Calculated properties

monoclinic NpSi (P21/m), +3% isotropic strain within the (100) plane / MS-B86bl / magnetization M: 0.0 Bohr magnetons per atom
tetragonal Ru3MnTi2 (P4/mmm) / DFT (r2SCAN) / magnetization M: 0.6 Bohr magnetons per atom